First-principles data

When F transfer from adsorbed SiFI₂ to the Ni/Si-terminated NiSi(010) surface (unit cell with b < a < c) to give SiI₂* and F* is calculated with r2SCAN+rVV10//rev-vdW-DF2 (remark: not checked against measurements), the reaction energy (each species adsorbed separately) is -0.94 eV.

When Bi solute at the Σ9(114)[11̄0] STGB in bcc Mo (Γ = 1/0.84 atoms/nm²) is calculated with PBEsol (remark: only its sign in r2SCAN was checked against measurements), the Rice-Wang change in the work of separation per solute atom (negative if embrittling) (solute at its most stable site on either fracture surface) is -2.76 eV.

When the reaction GeCl3* → GeCl2* + Cl* (decomposition of an adsorbed fragment; the group's Cl moves to a surface Si atom that is two bonds from its site, and its Ge atom bonds to a surface Si atom that is two bonds from its site) at the two atoms of one dimer (Si-GeCl3 and Si-Cl) on otherwise adsorbate-free Si(001)-(2×1) (2.36 nm² simulation cell) is calculated with HSE06-D3(BJ)//r2SCAN+rVV10 (remark: r2SCAN+rVV10 missed its lab check on barriers; may be too high, as neighbouring dimers tilt alike at a saddle; the path was followed in a higher electronic state; the surface rearranged as it relaxed), the activation barrier (from the start of the path) is 0.35 eV and the reverse barrier is 1.33 eV.

We ran transition-state theory with Eckart tunneling on PW6B95-D3(BJ)//ωB97X-D3(BJ) on the gas-phase proton-transfer reaction Sn(CH₃)₂Cl₂ + HCl → Sn(CH₃)Cl₃ + CH₄ (remark: the same calculation in ωB97M-V missed its lab check on rates) and found that its log10 of the rate constant in cm³ molecule⁻¹ s⁻¹ (100 °C, high-pressure limit) is -29.1, its log10 of the rate constant in cm³ molecule⁻¹ s⁻¹ (200 °C, high-pressure limit) is -25.8, its log10 of the rate constant in cm³ molecule⁻¹ s⁻¹ (300 °C, high-pressure limit) is -23.6 and its log10 of the rate constant in cm³ molecule⁻¹ s⁻¹ (400 °C, high-pressure limit) is -22.0.

When the sulfur-copper pair (S_O–Cuᵢ) in monoclinic HfO₂ (charge +2, spin 1/2, on the O site with 3 Hf at a mean 2.08 Å, about C1 symmetry, nucleus: Hf with 7 O at 2.06 to 2.21 Å and 1 Cu at 2.61 Å, 2.61 Å from the atom with the most spin) is calculated with r2SCAN on HSE06 geometries (remark: hardly checked against measurements for such a metal; the isotropic part lacks core polarization), the isotropic ¹⁷⁷Hf hyperfine coupling a is -4.84 MHz and the axial ¹⁷⁷Hf hyperfine coupling b (A∥ = a + 2b) is -0.24 MHz.

We ran r2SCAN with half a core hole on an O atom (neighbours Ga at 1.86 Å (which has 5 O), In at 2.13 Å (5 O), In at 2.17 Å (6 O)) in amorphous oxide with a metal composition of In:Ga:Zn = 2:1:2 (quenched structure 5, no defects, broadening of 1 eV, energy axis shifted so the ZnO peak matches experiment) (remark: such values missed their lab check; a learned potential made the glass) and found that its onset of the O K-edge absorption (where the cross-section reaches 0.25 Mb) is 531.34 eV, its centroid of the O K-edge absorption (over 528 to 548 eV) is 538.55 eV, its peak energy of the O K-edge absorption (1st of 3 peaks) is 532.9 eV, its peak energy of the O K-edge absorption (2nd of 3 peaks) is 535.3 eV and its peak energy of the O K-edge absorption (3rd of 3 peaks) is 538.6 eV.

When an unsupported nanowire of diameter 0.58 nm with its axis along [100], made of orthorhombic Hf1 Si2 (Cmcm) (modeled as a periodic Hf₂Si₄ cell of 6 atoms) is calculated with r2SCAN, the share of the bulk's bonds lost in the ideal cut (bonds of up to 3.23 Å) is 46 % and the share of undercoordinated atoms in the ideal cut is 100 %.

When perovskite SrZrO3 with 2 N for O and 1 O vacancy in 8 formula units (lowest arrangement found, stress-free, space group P1) is calculated with r2SCAN+rVV10 (remark: not checked against measurements), the mean bond length of Sr is 2.690 Å, the shortest bond of Sr is 2.487 Å, the effective coordination number of Sr is 7.6, the largest displacement of Sr from its ideal site is 0.21 Å, the mean bond length of Zr is 2.090 Å and the shortest bond of Zr is 1.932 Å.

When a near-interface H-decorated N_C defect in the polar-face SiO₂/4H-SiC stack (3.9 Å inside 4H-SiC from interface 1, SiO₂/4H-SiC on the (0001) Si face) is calculated with HISS (remark: one site in one model; shallow levels aren't counted; the passivant doesn't stay bonded at the defect; its depth differs with its charge), the stable charge with the Fermi level at the VBM of 4H-SiC is 2 e and the stable charge with the Fermi level at the CBM of 4H-SiC is 0.00 e.

We ran harmonic transition-state theory on optB88-vdW//rev-vdW-DF2 on the reaction Ru(CH3)Cp(CO)2* + H* → Ru(CH3)(CO)2* + CpH* on Ru(0001) precovered with 10.1 H per nm² (periodic surface cell of 1.59 square nanometres) (remark: the same calculation in rev-vdW-DF2 missed its lab check on clean surfaces' barriers; the layer rearranges into a higher form than its reference, and a lower one may exist; the search may have missed a lower arrangement of the layer; the path may rise further; only an estimate, as no saddle converged; may be too fast, as any rise to the separated fragments isn't counted) and found that its log10 of the forward rate constant in s⁻¹ (200 °C, per site at unit coverages) is -13.0, its log10 of the forward rate constant in s⁻¹ (300 °C, per site at unit coverages) is -8.2 and its log10 of the forward rate constant in s⁻¹ (400 °C, per site at unit coverages) is -4.7.

When the band of the symmetric Mo-C stretch of C bonded to Mo and O (one mode per cell) at the reacting site after the step Mo(CO)6 → Mo(CO)5* + CO* on adsorbate-free Al(111) (slab model with a cell area of 1.1 nm²) is calculated with r2SCAN+rVV10 (remark: not checked against measurements; the product may have lower forms), the infrared intensity (per cell, field normal to the surface) is 6.6 km/mol.

When an O atom (bonded to 1 In, 1 Ga and 2 Zn at 1.87 to 2.22 Å) in amorphous oxide with a metal composition of In:Ga:Zn = 2:1:1 (pristine, quenched model 8) is calculated with LAK on r2SCAN geometries (remark: such values missed their lab check; a learned potential made the glass; the sign means little, as η is near 1), the quadrupole coupling C_Q of ¹⁷O is -3.01 MHz.

We ran r2SCAN on oxygen interstitial close to the amorphous HfO₂/amorphous InGa₃Zn₂O₈ interface (0.3 Å into the amorphous InGa3Zn2O8 from interface 1, bonded to 1 O + 2 Zn at charge +1, bonded to 2 Hf + 2 Zn at charge -2, Fermi level at the VBM of amorphous InGa3Zn2O8, against O2 molecules) (remark: one site in one model; not converged with the cell's size; not checked against measurements) and found that its formation energy (charge +1) is -0.36 eV.

We ran r2SCAN+rVV10 on a short-circuited Mo(110)/Hf₀.₅Zr₀.₅O₂(001)/Mo(110) capacitor with a polar Pca2_1 film (8 cation planes thick, ordered alloy, bcc Mo strained to fit the film, abrupt single-domain model, polarization counted from cubic fluorite, with Sc in place of all the outermost cations and 1/2 O removed for each outermost cation at its top interface) (remark: not checked against measurements; such voltages were far off in lab checks, mostly with the wrong sign) and found that its built-in voltage (top electron barrier minus bottom, at zero displacement field) is 0.22 V.

We ran rev-vdW-DF2 with HSE06 band edges on germanium substituting for tellurium (GeTe) in rhombohedral Bi3 Sb1 Te6 (R3̄m) (ordered alloy, 6c site coordinated by 3 Bi (mean distance 3.07 Å), elemental reservoirs) (remark: not checked against measurements) and found that its formation energy with Fermi level in mid gap is 1.34 eV and its most stable charge with Fermi level in mid gap is -2 e.

We ran RPBE on a single W adatom on two layers of pseudomorphic Mo on Ta(110) (remark: not checked against measurements; the added element's arrangement is assumed) and found that its hopping diffusion barrier in the easiest direction is 0.786 eV.

When H2 adsorbed on Ir(211) precovered with 9.1 H per nm² (1.09 nm² cell) is calculated with RPBE//rev-vdW-DF2 (remark: the same calculation in rev-vdW-DF2 missed its lab check on clean surfaces), the adsorption energy (negative if bound) is 0.03 eV.

We ran RPBE on r2SCAN geometries on Cd on Os's site in OsAl (Pm-3m) (remark: not checked against measurements) and found that its solution energy (against bulk Cd and bulk Os) is 1.18 eV.

When subsurface interstitial O under the stepped Rh(211) surface (the most weakly bound atom of an adsorbed layer of 5.6 O atoms/nm² (4 per cell), with the others left on the surface, most stable site up to 2.15 Å deep) is calculated with r2SCAN+rVV10 on rescaled rev-vdW-DF2 geometries (remark: the same calculation in rev-vdW-DF2 missed its lab check on pure metals; the slab may have a lower magnetic state), the energy relative to O on the surface is 1.98 eV.

We ran r2SCAN+rVV10 on one Ar atom in amorphous phase of HfAl₂O₅ (remark: not checked against measurements; a learned potential made the glass; in some cells counted from a lower form of the glass) and found that its solution energy at the lowest site (from the free gas, negative if bound, median over 5 cells) is 1.44 eV and its solution energy at the lowest site with zero-point energy (from the free gas, negative if bound, median over 5 cells) is 1.48 eV.

We ran RPBE on the W adatom on (103)-oriented C11b WSi₂ with a mixed Si/W top layer (ideal truncation of the bulk crystal) (remark: the same calculation in r2SCAN missed its lab check on pure metals' adatoms; its lowest form is W on Si's site plus Si adatom; this ideal face wouldn't be stable in equilibrium; may not be converged with the cell's size) and found that its activation energy of diffusion, formation plus migration (along [010], stoichiometric crystal at 300 °C) is 2.06 eV.

We ran r2SCAN+rVV10 on Zn_6 on clean ZrN(100) (most stable 3D or vertical isomer) (remark: the program warned about an electronic state) and found that its shortest Zn-Zn distance within the cluster is 2.42 Å, its shortest distance to a surface N atom is 2.19 Å, its net Bader charge on the cluster is -1.28 e, its net Hirshfeld spin moment on the cluster is 0.0 μB and its adhesion energy against the free cluster frozen in this shape (positive if bound) is 5.73 eV.

When Au on Si's site near the interface of pseudomorphic Si0.75Ge0.25 on Si(001) (2.0 Å on the Si side of interface 1, site bonded to 4 Si atoms) is calculated with HSE06 (remark: one site in one model; shallow levels aren't counted), the stable charge with the Fermi level at the VBM of Si0.75Ge0.25 is 1 e and the stable charge with the Fermi level at the CBM of Si0.75Ge0.25 is -2 e.

When a free-standing (111) slab of monoclinic (P21/c) Hf₀.₅Zr₀.₅O₂ with 6 cation layers (Hf/Zr alternating plane by plane, clean surfaces, 2 substitutional La at Hf sites with 1 O vacancy in a 49 Å² lateral cell, dopants in the second cation layer from the surface) is calculated with r2SCAN+rVV10 (remark: not checked against measurements), the solution energy (taking up hexagonal La2O3 and giving off monoclinic HfO2) is 0.101 eV per La and the change on doping in the vacuum-level step (face near the dopants minus far face) is -0.73 eV.